An In atom (neighbours O at 2.07, 2.23, 2.23, 2.23 and 2.25 Å; H at 1.87 Å; nearest metal Ga at 3.02 Å; 1.87 Å from the defect) at interstitial H (charge -1; as H on metal; nearest metals Ga at 1.9 Å, In at 1.9 Å, Ga at 3.2 Å, Ga at 3.2 Å and Ga at 3.4 Å) in amorphous InGaZnO4 was studied in r2SCAN (remark: not checked against measurements; a learned potential made the glass; usually not the lowest form at this charge; includes a lasting rearrangement of the glass; without the cell's charged background, about 0.2 eV higher per unit of positive charge; with the core hole its sign may differ), where its initial-state In 1s core-level shift (CLS) from the mean In binding energy in the defect-free film equals 0.03 eV and its In 1s binding energy shift without final-state effects, relative to the same atom in the absence of the defect equals -0.29 eV.
Within r2SCAN, an In atom (bonded to 6 O; 3.59 Å from the defect) at an O vacancy holding two H (charge +2; as one H on metal and a hydroxyl; the missing O was bonded to 2 In and 2 Zn; nearest metals Zn at 2.0 Å, In at 2.1 Å, In at 2.6 Å, Zn at 3.0 Å and Zn at 3.0 Å) in non-crystalline In-Zn oxide of metal composition In:Zn = 1:2 (remark: not checked against measurements; a learned potential made the glass; without the cell's charged background, about 0.2 eV higher per unit of positive charge; with the core hole its sign may differ) is found to have an initial-state In 1s core-level shift (CLS) from the mean In binding energy in the defect-free film of 0.23 eV and an In 1s binding energy shift without final-state effects, relative to the same atom in the absence of the defect of 0.10 eV.
An In atom (neighbours O at 2.13, 2.19, 2.20, 2.24 and 2.26 Å; H at 1.89 Å; nearest metal Ga at 3.23 Å; 1.89 Å from the defect) at an O vacancy holding two H (charge +2; as one H on metal and a hydroxyl; the missing O was bonded to 2 In, 1 Ga and 1 Zn; nearest metals In at 2.1 Å, Zn at 2.2 Å, In at 2.2 Å, Ga at 2.4 Å and Ga at 3.7 Å) in amorphous In-Ga-Zn oxide (In:Ga:Zn = 10:1:1) was studied in r2SCAN (remark: not checked against measurements; a learned potential made the glass; without the cell's charged background, about 0.2 eV higher per unit of positive charge; with the core hole its sign may differ), where its initial-state In 1s core-level shift (CLS) from the mean In binding energy in the defect-free film equals 0.41 eV and its In 1s binding energy shift without final-state effects, relative to the same atom in the absence of the defect equals 0.23 eV.
An In atom (bonded to 5 O; to 6 O without the defect; 3.65 Å from the defect) at an O vacancy holding two H (charge 0; as two H on metals; the missing O was bonded to 4 In; nearest metals In at 1.9 Å, In at 2.2 Å, In at 2.4 Å, In at 2.4 Å and Ga at 3.4 Å) in amorphous InGaZnO_x (In/Ga/Zn molar ratio 3/1/2) was studied in r2SCAN (remark: not checked against measurements; a learned potential made the glass; with the core hole its sign may differ), where its initial-state In 1s core-level shift (CLS) from the mean In binding energy in the defect-free film equals -0.04 eV and its In 1s binding energy shift without final-state effects, relative to the same atom in the absence of the defect equals 0.32 eV.
An In atom (bonded to 5 O; 3.76 Å from the defect) at an O vacancy holding one H (charge -1; as H on metal; the missing O was bonded to 4 Zn; nearest metals Zn at 1.8 Å, Zn at 1.9 Å, Zn at 2.4 Å, Zn at 2.6 Å and Zn at 3.2 Å) in non-crystalline In-Zn oxide of metal composition In:Zn = 1:5 was studied in r2SCAN (remark: not checked against measurements; a learned potential made the glass; it may ionize in a larger cell; metals trap two of the electrons, and in HSE06 such forms are almost never as stable as charge +1; without the cell's charged background, about 0.2 eV higher per unit of positive charge; with the core hole its sign may differ), where its initial-state In 1s core-level shift (CLS) from the mean In binding energy in the defect-free film equals -0.44 eV and its In 1s binding energy shift without final-state effects, relative to the same atom in the absence of the defect equals 0.13 eV.
Within r2SCAN, an In atom (bonded to 6 O; 3.26 Å from the defect) at interstitial H (charge -1; as H on metal; nearest metals In at 2.0 Å, In at 2.0 Å, In at 2.7 Å, In at 3.1 Å and In at 3.2 Å) in non-crystalline In-Zn oxide of metal composition In:Zn = 5:1 (remark: not checked against measurements; a learned potential made the glass; usually not the lowest form at this charge; includes a lasting rearrangement of the glass; without the cell's charged background, about 0.2 eV higher per unit of positive charge; with the core hole its sign may differ) is found to have an initial-state In 1s core-level shift (CLS) from the mean In binding energy in the defect-free film of -0.03 eV and an In 1s binding energy shift without final-state effects, relative to the same atom in the absence of the defect of 0.05 eV.
Within r2SCAN, an In atom (bonded to 6 O; 3.25 Å from the defect) at an O vacancy (charge 0; the missing O was bonded to 1 In and 2 Ga; nearest metals Ga at 2.0 Å, In at 2.1 Å, Ga at 2.3 Å, In at 2.4 Å and In at 3.2 Å) in non-crystalline In-Ga oxide of metal composition In:Ga = 2:1 (remark: not checked against measurements; a learned potential made the glass; with the core hole its sign may differ) is found to have an initial-state In 1s core-level shift (CLS) from the mean In binding energy in the defect-free film of 0.58 eV and an In 1s binding energy shift without final-state effects, relative to the same atom in the absence of the defect of 0.01 eV.
An In atom (bonded to 5 O; 3.47 Å from the defect) at interstitial H (charge -1; as a hydroxyl; nearest metals Ga at 2.4 Å, In at 2.4 Å, Zn at 2.5 Å, Zn at 2.7 Å and In at 3.1 Å) in amorphous InGaZnO_x (In/Ga/Zn molar ratio 2/2/1) was studied in r2SCAN (remark: not checked against measurements; a learned potential made the glass; metals trap two of the electrons, and in HSE06 such forms are almost never as stable as charge +1; includes a lasting rearrangement of the glass; without the cell's charged background, about 0.2 eV higher per unit of positive charge; with the core hole its sign may differ), where its initial-state In 1s core-level shift (CLS) from the mean In binding energy in the defect-free film equals -0.45 eV and its In 1s binding energy shift without final-state effects, relative to the same atom in the absence of the defect equals -0.41 eV.
Within r2SCAN, an In atom (bonded to 5 O; 2.07 Å from the defect) at an O vacancy (charge +2; the missing O was bonded to 1 In and 3 Zn; nearest metals In at 2.1 Å, Zn at 2.3 Å, Zn at 2.7 Å, Zn at 3.1 Å and Zn at 3.2 Å) in amorphous In-Zn oxide (In:Zn = 1:3) (remark: not checked against measurements; a learned potential made the glass; without the cell's charged background, about 0.2 eV higher per unit of positive charge; with the core hole its sign may differ) is found to have an initial-state In 1s core-level shift (CLS) from the mean In binding energy in the defect-free film of 0.35 eV and an In 1s binding energy shift without final-state effects, relative to the same atom in the absence of the defect of 0.25 eV.
Within r2SCAN, an In atom (bonded to 5 O; 3.71 Å from the defect) at an O vacancy (charge 0; the missing O was bonded to 1 In and 2 Ga; nearest metals Ga at 2.0 Å, In at 2.0 Å, Ga at 2.7 Å, Ga at 3.2 Å and In at 3.5 Å) in non-crystalline In-Ga oxide of metal composition In:Ga = 3:1 (remark: not checked against measurements; a learned potential made the glass; with the core hole its sign may differ) is found to have an initial-state In 1s core-level shift (CLS) from the mean In binding energy in the defect-free film of 0.08 eV and an In 1s binding energy shift without final-state effects, relative to the same atom in the absence of the defect of 0.27 eV.
Within r2SCAN, an In atom (bonded to 6 O; to 5 O without the defect; 2.64 Å from the defect) at interstitial H (charge -1; as a hydroxyl; nearest metals Zn at 2.5 Å, Zn at 2.5 Å, Zn at 2.6 Å, In at 2.6 Å and In at 2.6 Å) in non-crystalline In-Zn oxide of metal composition In:Zn = 1:1 (remark: not checked against measurements; a learned potential made the glass; metals trap two of the electrons, and in HSE06 such forms are almost never as stable as charge +1; without the cell's charged background, about 0.2 eV higher per unit of positive charge; with the core hole its sign may differ) is found to have an initial-state In 1s core-level shift (CLS) from the mean In binding energy in the defect-free film of -0.32 eV and an In 1s binding energy shift without final-state effects, relative to the same atom in the absence of the defect of -0.36 eV.
An In atom (with a share of the trapped electrons; neighbours O at 2.19, 2.20, 2.23 and 2.25 Å; nearest metal In at 2.89 Å; 4.91 Å from the defect) at interstitial H (charge -1; as a hydroxyl; nearest metals Ga at 2.4 Å, Ga at 2.7 Å, In at 2.7 Å, Ga at 2.8 Å and Ga at 3.1 Å) in amorphous InGaZnO_x (In/Ga/Zn molar ratio 2/1/1) was studied in r2SCAN (remark: not checked against measurements; a learned potential made the glass; the structure isn't a minimum in HSE06; it may ionize in a larger cell; metals trap two of the electrons, and in HSE06 such forms are almost never as stable as charge +1; without the cell's charged background, about 0.2 eV higher per unit of positive charge; with the core hole its sign may differ), where its initial-state In 1s core-level shift (CLS) from the mean In binding energy in the defect-free film equals 0.12 eV and its In 1s binding energy shift without final-state effects, relative to the same atom in the absence of the defect equals -0.43 eV.
Within r2SCAN, an In atom (bonded to 5 O and 1 H; to 5 O without the defect; 2.08 Å from the defect) at an O vacancy holding two H (charge 0; as two H on metals; the missing O was bonded to 3 In and 1 Zn; nearest metals In at 1.9 Å, In at 2.5 Å, In at 2.5 Å, Zn at 2.6 Å and In at 3.6 Å) in amorphous In-Ga-Zn oxide (In:Ga:Zn = 5:1:3) (remark: not checked against measurements; a learned potential made the glass; with the core hole its sign may differ) is found to have an initial-state In 1s core-level shift (CLS) from the mean In binding energy in the defect-free film of 0.37 eV and an In 1s binding energy shift without final-state effects, relative to the same atom in the absence of the defect of 0.26 eV.
An In atom (bonded to 6 O; 3.84 Å from the defect) at interstitial H (charge -1; as a hydroxyl; nearest metals In at 2.3 Å, Zn at 2.3 Å, In at 2.4 Å, In at 2.5 Å and In at 2.9 Å) in non-crystalline In-Zn oxide of metal composition In:Zn = 2:1 was studied in r2SCAN (remark: not checked against measurements; a learned potential made the glass; it may ionize in a larger cell; metals trap two of the electrons, and in HSE06 such forms are almost never as stable as charge +1; includes a lasting rearrangement of the glass; without the cell's charged background, about 0.2 eV higher per unit of positive charge; with the core hole its sign may differ), where its initial-state In 1s core-level shift (CLS) from the mean In binding energy in the defect-free film equals 0.07 eV and its In 1s binding energy shift without final-state effects, relative to the same atom in the absence of the defect equals 0.02 eV.
An In atom (bonded to 6 O; 2.82 Å from the defect) at interstitial H (charge -1; as a hydroxyl; nearest metals In at 2.7 Å, In at 2.8 Å, In at 2.9 Å, In at 3.0 Å and In at 3.1 Å) in amorphous In2O3 was studied in r2SCAN (remark: not checked against measurements; a learned potential made the glass; it may ionize in a larger cell; metals trap two of the electrons, and in HSE06 such forms are almost never as stable as charge +1; without the cell's charged background, about 0.2 eV higher per unit of positive charge; with the core hole its sign may differ), where its initial-state In 1s core-level shift (CLS) from the mean In binding energy in the defect-free film equals 0.14 eV and its In 1s binding energy shift without final-state effects, relative to the same atom in the absence of the defect equals 0.05 eV.
An In atom (bonded to 4 O and 1 H; to 5 O without the defect; 1.92 Å from the defect) at interstitial H (charge -1; as H on metal; nearest metals Ga at 1.5 Å, In at 1.9 Å, In at 3.1 Å, Ga at 3.2 Å and Ga at 3.2 Å) in non-crystalline In-Ga oxide of metal composition In:Ga = 1:1 was studied in r2SCAN (remark: not checked against measurements; a learned potential made the glass; usually not the lowest form at this charge; without the cell's charged background, about 0.2 eV higher per unit of positive charge; with the core hole its sign may differ), where its initial-state In 1s core-level shift (CLS) from the mean In binding energy in the defect-free film equals -0.25 eV and its In 1s binding energy shift without final-state effects, relative to the same atom in the absence of the defect equals -0.48 eV.
An In atom (bonded to 5 O; 3.13 Å from the defect) at interstitial H (charge -1; as H on metal; nearest metals Zn at 1.6 Å, In at 1.9 Å, In at 2.4 Å, In at 3.1 Å and In at 3.2 Å) in amorphous InGaZnO_x (In/Ga/Zn molar ratio 4/2/3) was studied in r2SCAN (remark: not checked against measurements; a learned potential made the glass; usually not the lowest form at this charge; includes a lasting rearrangement of the glass; without the cell's charged background, about 0.2 eV higher per unit of positive charge; with the core hole its sign may differ), where its initial-state In 1s core-level shift (CLS) from the mean In binding energy in the defect-free film equals 0.24 eV and its In 1s binding energy shift without final-state effects, relative to the same atom in the absence of the defect equals 0.04 eV.
An In atom (bonded to 6 O; 3.72 Å from the defect) at interstitial H (charge -1; as H on metal; nearest metals Zn at 1.7 Å, Ga at 1.9 Å, Ga at 2.5 Å, Ga at 2.8 Å and Zn at 3.1 Å) in amorphous In-Ga-Zn oxide (In:Ga:Zn = 1:2:1) was studied in r2SCAN (remark: not checked against measurements; a learned potential made the glass; usually not the lowest form at this charge; includes a lasting rearrangement of the glass; without the cell's charged background, about 0.2 eV higher per unit of positive charge; with the core hole its sign may differ), where its initial-state In 1s core-level shift (CLS) from the mean In binding energy in the defect-free film equals -0.04 eV and its In 1s binding energy shift without final-state effects, relative to the same atom in the absence of the defect equals 0.02 eV.
An In atom (bonded to 4 O; to 5 O without the defect; 2.56 Å from the defect) at an O vacancy holding one H (charge +1; as H on metal; the missing O was bonded to 3 In and 1 Ga; nearest metals Ga at 2.1 Å, In at 2.2 Å, In at 2.3 Å, In at 2.6 Å and Zn at 3.6 Å) in amorphous InGaZnO_x (In/Ga/Zn molar ratio 3/2/1) was studied in r2SCAN (remark: not checked against measurements; a learned potential made the glass; without the cell's charged background, about 0.2 eV higher per unit of positive charge; with the core hole its sign may differ), where its initial-state In 1s core-level shift (CLS) from the mean In binding energy in the defect-free film equals 0.40 eV and its In 1s binding energy shift without final-state effects, relative to the same atom in the absence of the defect equals 0.20 eV.
Within r2SCAN, an In atom (bonded to 6 O; to 5 O without the defect; 2.87 Å from the defect) at interstitial H (charge -1; as a hydroxyl; nearest metals Zn at 2.4 Å, In at 2.5 Å, Zn at 2.7 Å, Zn at 2.7 Å and In at 2.9 Å) in amorphous In-Ga-Zn oxide (In:Ga:Zn = 2:1:2) (remark: not checked against measurements; a learned potential made the glass; metals trap two of the electrons, and in HSE06 such forms are almost never as stable as charge +1; includes a lasting rearrangement of the glass; without the cell's charged background, about 0.2 eV higher per unit of positive charge; with the core hole its sign may differ) is found to have an initial-state In 1s core-level shift (CLS) from the mean In binding energy in the defect-free film of 0.04 eV and an In 1s binding energy shift without final-state effects, relative to the same atom in the absence of the defect of 0.19 eV.
An In atom (bonded to 5 O; 3.55 Å from the defect) at an O vacancy holding one H (charge +1; as H on metal; the missing O was bonded to 2 In, 1 Ga and 1 Zn; nearest metals Ga at 1.9 Å, In at 2.4 Å, In at 2.5 Å, Zn at 2.6 Å and In at 3.4 Å) in amorphous InGaZnO_x (In/Ga/Zn molar ratio 3/1/1) was studied in r2SCAN (remark: not checked against measurements; a learned potential made the glass; without the cell's charged background, about 0.2 eV higher per unit of positive charge; with the core hole its sign may differ), where its initial-state In 1s core-level shift (CLS) from the mean In binding energy in the defect-free film equals 0.20 eV and its In 1s binding energy shift without final-state effects, relative to the same atom in the absence of the defect equals 0.20 eV.
An In atom (bonded to 5 O and 1 H; to 6 O without the defect; 2.10 Å from the defect) at an O vacancy holding one H (charge +1; as H on metal; the missing O was bonded to 3 In and 1 Zn; nearest metals Zn at 1.9 Å, In at 2.1 Å, In at 2.2 Å, In at 2.4 Å and In at 3.6 Å) in amorphous In-Ga-Zn oxide (In:Ga:Zn = 4:1:1) was studied in r2SCAN (remark: not checked against measurements; a learned potential made the glass; without the cell's charged background, about 0.2 eV higher per unit of positive charge; with the core hole its sign may differ), where its initial-state In 1s core-level shift (CLS) from the mean In binding energy in the defect-free film equals -0.40 eV and its In 1s binding energy shift without final-state effects, relative to the same atom in the absence of the defect equals 0.40 eV.
Within r2SCAN, an In atom (bonded to 6 O; 2.79 Å from the defect) at interstitial H (charge +1; as a hydroxyl; nearest metals Zn at 2.4 Å, In at 2.5 Å, In at 2.8 Å, Ga at 2.9 Å and Zn at 2.9 Å) in amorphous InGaZnO_x (In/Ga/Zn molar ratio 1/3/2) (remark: not checked against measurements; a learned potential made the glass; without the cell's charged background, about 0.2 eV higher per unit of positive charge; with the core hole its sign may differ) is found to have an initial-state In 1s core-level shift (CLS) from the mean In binding energy in the defect-free film of 0.13 eV and an In 1s binding energy shift without final-state effects, relative to the same atom in the absence of the defect of 0.28 eV.
An In atom (neighbours O at 2.03, 2.09, 2.13, 2.19 and 2.30 Å; nearest metal Ga at 2.83 Å; 2.17 Å from the defect) at an O vacancy (charge +2; the missing O was bonded to 1 In and 2 Ga; nearest metals In at 2.2 Å, Ga at 2.7 Å, Ga at 2.8 Å, In at 3.3 Å and Ga at 3.5 Å) in amorphous In-Ga-Zn oxide (In:Ga:Zn = 1:4:1) was studied in r2SCAN (remark: not checked against measurements; a learned potential made the glass; without the cell's charged background, about 0.2 eV higher per unit of positive charge; with the core hole its sign may differ), where its initial-state In 1s core-level shift (CLS) from the mean In binding energy in the defect-free film equals 0.49 eV and its In 1s binding energy shift without final-state effects, relative to the same atom in the absence of the defect equals 0.80 eV.